Crystal, Space group, Case, Method, Remark, ²⁷Al CQ [MHz], Voronoi spin population of the atom [electrons]
wurtzite aluminium nitride, No. 186, "N-Si pair (N_i–Si_Al), charge -1, spin 1/2, about C1 symmetry, nucleus: Al with 4 N at 1.89 to 1.91 Å, 2.69 Å from the atom with the most spin", r2SCAN on HSE06 geometries, this charge is never the stable one, -1.42, 0.090